formula & symmetry & theory & result \\
\hline
rhombohedral LaAlH$_6$ & R$\bar{3}$m & r2SCAN & La 5d PDOS per atom integrated over occupied states 1.8; VBM-referenced center of mass of the occupied La 5d partial DOS -2.52 eV; La 4f PDOS per atom integrated over occupied states 0.2; VBM-referenced center of mass of the occupied La 4f partial DOS -1.13 eV; Al 3p PDOS per atom integrated over occupied states 1.8; VBM-referenced center of mass of the occupied Al 3p partial DOS -3.10 eV \\
triclinic C$_4$H$_{16}$Cl$_2$CuN$_4$O$_8$ & P$\bar{1}$ & r²SCAN+U+rVV10 & N 2p PDOS per atom integrated over occupied states 4.1; VBM-referenced center of mass of the occupied N 2p partial DOS -5.67 eV; H 1s PDOS per atom integrated over occupied states 0.6; VBM-referenced center of mass of the occupied H 1s partial DOS -6.09 eV; Cu 3d PDOS per atom integrated over occupied states 9.3; VBM-referenced center of mass of the occupied Cu 3d partial DOS -3.36 eV \\
trigonal Mg$_3$Sb$_2$ & - & r²SCAN+rVV10 & Sb 5s PDOS per atom integrated over occupied states 1.8; VBM-referenced center of mass of the occupied Sb 5s partial DOS -9.41 eV; Sb 5p PDOS per atom integrated over occupied states 4.9; VBM-referenced center of mass of the occupied Sb 5p partial DOS -2.48 eV \\
La2CuO4 & Cmce & r2SCAN & La 5d PDOS per atom integrated over occupied states 1.2; VBM-referenced center of mass of the occupied La 5d partial DOS -3.46 eV; La 4f PDOS per atom integrated over occupied states 0.2; VBM-referenced center of mass of the occupied La 4f partial DOS -2.56 eV; Cu 3d PDOS per atom integrated over occupied states 9.2; VBM-referenced center of mass of the occupied Cu 3d partial DOS -2.49 eV \\
rhombohedral K$_3$MnCrO$_8$ & R3m & r2SCAN & K 3p PDOS per atom integrated over occupied states 6.0; VBM-referenced center of mass of the occupied K 3p partial DOS -11.33 eV; Mn 3d PDOS per atom integrated over occupied states 4.7; VBM-referenced center of mass of the occupied Mn 3d partial DOS -5.49 eV; Cr 3d PDOS per atom integrated over occupied states 3.9; VBM-referenced center of mass of the occupied Cr 3d partial DOS -3.24 eV \\
tetragonal SrTiTaIr$_2$ & I$\bar{4}$m2 & r2SCAN & Ti 3d PDOS per atom integrated over occupied states 2.9; DOS-weighted average of E − E$_F$ over occupied Ti 3d states -2.21 eV; Ta 5d PDOS per atom integrated over occupied states 4.0; DOS-weighted average of E − E$_F$ over occupied Ta 5d states -2.65 eV; Ir 5d PDOS per atom integrated over occupied states 8.0; DOS-weighted average of E − E$_F$ over occupied Ir 5d states -3.32 eV \\
monoclinic La$_2$NiInO$_6$ & P2$_1$/c & r²SCAN+U & La 5d PDOS per atom integrated over occupied states 1.1; VBM-referenced center of mass of the occupied La 5d partial DOS -2.93 eV; La 4f PDOS per atom integrated over occupied states 0.2; VBM-referenced center of mass of the occupied La 4f partial DOS -2.11 eV; Ni 3d PDOS per atom integrated over occupied states 8.0; VBM-referenced center of mass of the occupied Ni 3d partial DOS -3.55 eV \\
Ti(CO3)2 & P21/c & r2SCAN & Ti 3d PDOS per atom integrated over occupied states 2.0; VBM-referenced center of mass of the occupied Ti 3d partial DOS -4.15 eV; C 2p PDOS per atom integrated over occupied states 1.3; VBM-referenced center of mass of the occupied C 2p partial DOS -6.13 eV; O 2p PDOS per atom integrated over occupied states 4.7; VBM-referenced center of mass of the occupied O 2p partial DOS -3.34 eV \\
trigonal FeIrCl$_6$ & P$\bar{3}$1c & r²SCAN+U+rVV10 & Fe 3d PDOS per atom integrated over occupied states 5.8; VBM-referenced center of mass of the occupied Fe 3d partial DOS -6.80 eV; Ir 5d PDOS per atom integrated over occupied states 7.4; VBM-referenced center of mass of the occupied Ir 5d partial DOS -2.27 eV; Cl 3p PDOS per atom integrated over occupied states 5.4; VBM-referenced center of mass of the occupied Cl 3p partial DOS -3.28 eV \\
orthorhombic AlBO$_3$ & Pnma & r2SCAN & Al 3p PDOS per atom integrated over occupied states 0.7; VBM-referenced center of mass of the occupied Al 3p partial DOS -4.73 eV; B 2p PDOS per atom integrated over occupied states 1.0; VBM-referenced center of mass of the occupied B 2p partial DOS -5.32 eV; O 2p PDOS per atom integrated over occupied states 5.0; VBM-referenced center of mass of the occupied O 2p partial DOS -3.46 eV \\
Pd14InTe & P4/mmm & r2SCAN & Pd 4d PDOS per atom integrated over occupied states 9.3; DOS-weighted average of E − E$_F$ over occupied Pd 4d states -2.48 eV; In 5s PDOS per atom integrated over occupied states 1.1; DOS-weighted average of E − E$_F$ over occupied In 5s states -6.45 eV; In 5p PDOS per atom integrated over occupied states 1.9; DOS-weighted average of E − E$_F$ over occupied In 5p states -3.73 eV \\
Nb4Mo2Ga3C3 & C2/c & r2SCAN & Nb 4d PDOS per atom integrated over occupied states 4.1; DOS-weighted average of E − E$_F$ over occupied Nb 4d states -3.41 eV; Mo 4d PDOS per atom integrated over occupied states 5.1; DOS-weighted average of E − E$_F$ over occupied Mo 4d states -3.40 eV; Ga 4s PDOS per atom integrated over occupied states 1.1; DOS-weighted average of E − E$_F$ over occupied Ga 4s states -6.73 eV \\